First-principles data

- carbon (C) (Fd-3m), palladium substitutional (PdC), charge +2, no free-carrier scattering, 1e20 defects/cm³: r2SCAN + T-matrix and Boltzmann transport (remark: this method missed its lab check on dopants that give free carriers) average inverse relaxation time for phonon-defect scattering at 4 THz 10 ns⁻¹, average inverse relaxation time for phonon-defect scattering at 6 THz 1100 ns⁻¹, average inverse relaxation time for phonon-defect scattering at 8 THz 64 ns⁻¹, average inverse relaxation time for phonon-defect scattering at 12 THz 41 ns⁻¹, average inverse relaxation time for phonon-defect scattering at 16 THz 88 ns⁻¹, average inverse relaxation time for phonon-defect scattering at 24 THz 110 ns⁻¹
- amorphous InZnO_x (In/Zn = 1/3), O atom (bonded to 1 In and 3 Zn; 3.61 Å from the defect) (the lower in coupling of 2 such) at an O vacancy holding two H (charge +2; as one H on metal and a hydroxyl; the missing O was bonded to 1 In and 3 Zn; nearest metals Zn at 2.0 Å, Zn at 2.3 Å, Zn at 2.4 Å, In at 2.4 Å and Zn at 3.2 Å): HSE06 on r2SCAN geometries (remark: such values missed their lab check; a learned potential made the glass) ¹⁷O NMR quadrupolar coupling parameter C_Q -2.58 MHz
- IGZO (ZnInGaO4) (R3m), vacant O lattice site, ordered model, (1 Ga + 3 Zn)-coordinated O site, neutral, 1e20 defects/cm³: HSE06 (partly with r2SCAN force constants) + T-matrix and Boltzmann transport (remark: the same calculation in r2SCAN missed its lab check; the real, disordered material conducts heat much less well; a lower structure may have been missed; this charge state may not be the stable one) average inverse relaxation time for phonon-defect scattering at 0.5 THz 0.049 ns⁻¹, average inverse relaxation time for phonon-defect scattering at 1 THz 0.83 ns⁻¹, average inverse relaxation time for phonon-defect scattering at 1.5 THz 5.4 ns⁻¹, average inverse relaxation time for phonon-defect scattering at 2 THz 46 ns⁻¹, average inverse relaxation time for phonon-defect scattering at 3 THz 63 ns⁻¹, average inverse relaxation time for phonon-defect scattering at 4 THz 74 ns⁻¹
- SiO2 (amorphous, 4.1 surface OH per nm²), C atom (in a molecule with no bond to the surface; bonded to 3 H and N; one of 6 alike) of intact adsorbed ZrCp(NMe2)3, coverage 0.69 per nm²: r2SCAN ΔSCF on r2SCAN+rVV10 geometries (remark: its lab check passed, but had no case like this; one small patch, and a learned potential made the glass; the surface is metastable, as it has a lower form; at best metastable, as a reacted form is lower) C 1s BE (vs. E_vac of the adsorbate-free surface, one-point calibration to experiment) 291.33 eV
- CrO(NH2)2 + O⁻ channel of DEA to gaseous CrO2(NH2)2: PBE0-D3(BJ)//ωB97X-D3(BJ) (remark: not checked against measurements; the double hybrid and the other functionals disagree; a structure keeps a stray imaginary mode) thermodynamic threshold (T = 0 K) 3.02 eV
- LaRh3 (R-3m), r2SCAN structure: r2SCAN + Boltzmann transport with a constant mean free path (remark: this method missed its lab check; the bands' parts of the mean Hall coefficient nearly cancel, so unequal scattering could change even its sign) apparent carrier concentration from the magnitude of the mean Hall coefficient at 295 K 13.9 ×10²² cm⁻³, μH/λ at 295 K (mean free path λ in nm) 0.375 cm²/Vs
- the reaction cyclo[C(CH2CH3)(SiI)CHCHCHCH]* → (EtCp)* + SiI* on Ni/Si-terminated NiSi(111): r2SCAN+rVV10//rev-vdW-DF2 (remark: not checked against measurements) reaction energy for separately adsorbed reactants and products -1.21 eV
- amorphous In-Ga-Zn oxide (In:Ga:Zn = 10:1:1), O atom (of a hydroxyl; neighbours In at 2.23 Å (which has 6 O), In at 2.35 Å (6 O), In at 2.41 Å (6 O); H at 0.971 Å; 0.97 Å from the defect) at interstitial H (charge +1; as a hydroxyl; nearest metals In at 2.5 Å, In at 2.6 Å, In at 2.6 Å, In at 2.9 Å and In at 3.1 Å): LAK with a full core hole on r2SCAN geometries (remark: such values missed their lab check; a learned potential made the glass) O K-edge XAS onset shift vs. the same atom in the defect-free structure 1.91 eV, O K-edge absorption centroid shift relative to the same atom without the defect 1.00 eV
- an O vacancy near the interface of SiO2 on Si(110), 4.7 Å into the amorphous SiO2 from interface 2, at a site bonded to 2 Si: HISS (remark: one site in one model; shallow levels aren't counted) stable charge q for EV ≤ EF ≤ EC of Si 0.00 e
- bare Ru(0001) slab, reaction [C6H6N]* + RuCpEt(CO)2 → [C6H6N]Ru(C5H5)Et(CO)* + CO (RuCpEt(CO)2 = dicarbonyl(cyclopentadienyl)(ethyl)ruthenium) at a full inhibitor layer of aniline (bound by aniline → C6H6N* + ½ H2; 1.9 per nm²), 1.57 nm² cell, gas at 10 Pa: transition-state theory on rev-vdW-DF2//r2SCAN+rVV10 (remark: not checked against measurements; with estimated vibrations) log10 of the forward rate constant from the adsorbed state (s⁻¹) at 250 °C -9.4
- gaseous As(CF3)⁺, doublet, rearranged, cation of: (trifluoromethyl)arsenic: ωB97X-D3(BJ) zero-point energy 0.355 eV, lowest harmonic wavenumber ν̃_min 111 cm-1, highest harmonic frequency 1481 cm-1
- antipolar orthorhombic (Pbca) ZrO2 with Sc on 3.12% of the cation sites and Ta on 3.12% of the cation sites, stress-free, one quasi-random Zr30ScTaO64 cell: PBEsol (remark: not checked against measurements) shortest pseudocubic lattice parameter 5.014 angstrom, pseudocubic lattice parameter bpc, with apc ≤ bpc ≤ cpc 5.065 angstrom, longest pseudocubic lattice constant 5.241 angstrom
- the reaction NH2* + NH* → NH3* + N* on N/Ti-terminated TiN(100): optB88-vdW//rev-vdW-DF2 (remark: the same calculation in rev-vdW-DF2 missed its lab check) activation energy relative to the separately adsorbed reactants 1.07 eV
- CCl + Cl⁻ channel of DEA to gaseous CCl2: B2GP-PLYP-D3(BJ)//ωB97X-D3(BJ) (remark: not checked against measurements) thermodynamic threshold (T = 0 K) -0.30 eV
- In-Ga-Zn oxide (amorphous, 3:2:1 metal atomic ratio), Ga atom (bonded to 4 O; 2.91 Å from the defect) at an O vacancy holding one H (charge +1; as H on metal; the missing O was bonded to 2 In and 1 Zn; nearest metals In at 1.9 Å, Zn at 2.3 Å, In at 2.6 Å, Ga at 2.9 Å and Ga at 3.3 Å): r²SCAN (remark: not checked against measurements; a learned potential made the glass; includes a lasting rearrangement of the glass; without the cell's charged background, about 0.2 eV higher per unit of positive charge; with the core hole its sign may differ) Ga 1s binding energy shift in the initial-state approximation, relative to the Ga mean in the pristine film 0.30 eV, initial-state chemical shift of the Ga 1s XPS binding energy from the same atom's defect-free value 0.14 eV
- elemental silicon (Si) (Fd-3m), in compression along [110], other stresses relaxed: r²SCAN strain energy at 0.8% compressive strain 0.7 meV/atom, strain energy at 2% compressive strain 4.5 meV/atom, strain energy at 4% compressive strain 18.7 meV/atom, strain energy at 6% compressive strain 43.4 meV/atom, strain energy at 8% compressive strain 79.3 meV/atom, strain energy at 10% compressive strain 126.1 meV/atom
- Lu-doped wurtzite GaN with Lu on 8.33% of cation sites, (0001) film at +1% biaxial strain, one quasi-random Ga44Lu4N48 cell, uniform polarization reversal through the layered hexagonal structure: PBEsol (remark: not checked against measurements) ΔEsw (switching barrier) 441.9 meV per formula unit, energy difference between the reversed and initial states at fixed dopant positions 0.0 meV per formula unit, spontaneous polarisation along c, taken as half the switched charge 124.5 μC/cm2
- amorphous In-Ga-Zn oxide (In:Ga:Zn = 2:1:3), Zn atom (with a share of the trapped electrons; neighbours O at 1.94 and 2.10 Å; nearest metal Zn at 2.59 Å; 2.65 Å from the defect) at interstitial H (charge -1; as a hydroxyl; nearest metals Zn at 2.5 Å, Zn at 2.6 Å, In at 2.7 Å, In at 2.9 Å and Zn at 2.9 Å): r²SCAN (remark: a learned potential made the glass; it may ionize in a larger cell; metals trap two of the electrons, and in HSE06 such forms are almost never as stable as charge +1) additional s electron count in the atom's sphere compared with its defect-free value 0.11
- wurtzite ZnS with Mg on 8.33% of the cation sites, stress-free, one quasi-random Zn44Mg4S48 cell: r2SCAN+rVV10 effective coordination of Zn atoms 4.0, mean Zn bond length 2.329 angstrom, effective coordination of Mg atoms 4.0, mean Mg bond length 2.415 angstrom, effective coordination of S atoms 4.0, mean S bond length 2.335 angstrom
- divanadium nitride (V2N) (P-31m), interstitial aluminum atom (Al_i): optB86b-vdW on r2SCAN geometries (remark: not checked against measurements) heat of solution of Al from bulk aluminum 5.13 eV
- amorphous In-Ga-Zn oxide (In:Ga:Zn = 3:1:2), In atom (neighbours O at 2.05, 2.09, 2.09 and 2.11 Å; nearest metal Zn at 3.14 Å; 2.36 Å from the defect) at an O vacancy (charge +2; the missing O was bonded to 2 In and 2 Zn; nearest metals Zn at 2.1 Å, In at 2.4 Å, In at 2.5 Å, Zn at 2.5 Å and In at 3.2 Å): HSE06 on r2SCAN geometries (remark: such values missed their lab check, which had only other elements; a learned potential made the glass; the sign means little, as η is near 1) ¹¹⁵In nuclear quadrupole coupling constant (C_Q) 179 MHz, quadrupolar asymmetry 0.86
- AlN (wurtzite), Ca content 16.7% and Hf content 16.7% of cation sites, (0001) film at +3% biaxial strain, one quasi-random Al32Ca8Hf8N48 cell, single domain: r2SCAN+rVV10 clamped-ion e33 -0.33 C/m2, internal-strain term of e33 2.87 C/m2, elastic constant C33 without internal-strain relaxation 344 GPa
- gaseous MoCp2H2⁺, doublet, cation of: bis(cyclopentadienyl)dihydridomolybdenum: ωB97X-D3(BJ) Hirshfeld charge of the molybdenum atom 0.53 e, sum of Hirshfeld atomic charges over each C5H5 ligand 0.28 e, Hirshfeld partial charge of each terminal H ligand at the Mo center -0.04 e, Hirshfeld spin population on the Mo atom 0.85, Hirshfeld spin population on each cyclopentadienyl ligand 0.07, Hirshfeld spin density on each terminal H of the central Mo atom 0.01
- HfO2 (P42/nmc), Zr on Hf's site: r²SCAN (remark: this charge state isn't settled) shortest Zr–O bond length, q = +2 2.02 angstrom, distance of the Zr atom from the lattice site, charge +2 0.30 angstrom, shortest Zr–O bond length, q = -4 2.20 angstrom, distance of the Zr atom from the lattice site, charge -4 0.40 angstrom
- elementary step CH3N(C)CH* + * → CH3NC* + CH* on Ni(111): RPBE//rev-vdW-DF2 (remark: not checked against measurements) reaction energy for separately adsorbed reactants and products -1.06 eV
- In-Ga-Zn oxide (amorphous, 1:3:6 metal atomic ratio), O atom (bonded to 4 Zn; 2.63 Å from the defect) at interstitial H (charge -1; as H on metal; nearest metals Ga at 1.6 Å, Zn at 2.0 Å, Zn at 2.1 Å, Zn at 3.2 Å and Zn at 3.3 Å): r²SCAN (remark: such values missed their lab check; a learned potential made the glass; usually not the lowest form at this charge) ¹⁷O NMR quadrupolar coupling parameter C_Q 1.20 MHz, quadrupolar asymmetry 0.39
- isolated neutral Se–Nb atom pair, lowest electronic state found, relative to the separate atoms: scalar-relativistic CCSD(T) (remark: not checked against measurements) V(r = 0.9 Å) 260.0 eV, V(r = 1 Å) 169.1 eV, V(r = 1.1 Å) 110.6 eV, V(r = 1.3 Å) 46.53 eV, V(r = 1.4 Å) 28.92 eV, V(r = 1.5 Å) 16.98 eV
- polar o-Hf0.5Zr0.5O2 with 3.12% of the cations replaced by Sr and 1.56% of the O sites left vacant as compensation, (111) film at -2% biaxial strain, one quasi-random Zr16Hf15SrO63 cell: LDA (remark: not checked against measurements) a-axis lattice constant 5.163 angstrom, lattice constant b 4.970 angstrom, c-axis lattice parameter 5.004 angstrom
- H-covered Si(001)-2×1, reaction GeH3SiH3(g) + H* → SiH3* + GeH4(g) (exchange with a surface group; the two bonds swap partners) at a surface Ge atom next to Ge, 2.36 nm² cell: transition-state theory on HSE06-D3(BJ)//r2SCAN+rVV10 with a ωB97M-V cluster correction (remark: not checked against measurements) log_10 r for barrier crossing from the gas phase (r in s⁻¹ per unoccupied site, p = 1 Torr, T = 400 °C) -13.8, log_10 r for barrier crossing from the gas phase (r in s⁻¹ per unoccupied site, p = 1 Torr, T = 600 °C) -9.9, log_10 r for barrier crossing from the gas phase (r in s⁻¹ per unoccupied site, p = 1 Torr, T = 800 °C) -7.5, log_10 r for barrier crossing from the gas phase (r in s⁻¹ per unoccupied site, p = 1 Torr, T = 1000 °C) -5.7, log_10 k(400 °C) for barrier crossing by the adsorbed reactant (k in s⁻¹) -6.1, log_10 k(600 °C) for barrier crossing by the adsorbed reactant (k in s⁻¹) -1.6
- gaseous FeCpCl(CO), name: carbonylchloro(cyclopentadienyl)iron: PBE0-D3(BJ)//ωB97X-D3(BJ) (remark: a ground state's spin is unsure) electronic spin-state splitting E_quintet − E_triplet 0.02 eV
- Nb7P4 (C2/m), r2SCAN structure, axes b < c < a: PBEsol average Fermi velocity 2.83 ×10⁵ m/s
- protolytic elimination of HCl from WCl5 + HI to form WCl4I in the gas phase: transition-state theory with Eckart tunneling on r2SCAN-D4//ωB97X-D3(BJ) (remark: the same calculation in ωB97M-V missed its lab check on rates; strong spin-orbit coupling is left out) common logarithm of the high-pressure limiting rate coefficient in cm³ molecule⁻¹ s⁻¹ at 100 °C -14.5, common logarithm of the high-pressure limiting rate coefficient in cm³ molecule⁻¹ s⁻¹ at 200 °C -14.2, common logarithm of the high-pressure limiting rate coefficient in cm³ molecule⁻¹ s⁻¹ at 300 °C -14.0, common logarithm of the high-pressure limiting rate coefficient in cm³ molecule⁻¹ s⁻¹ at 400 °C -13.8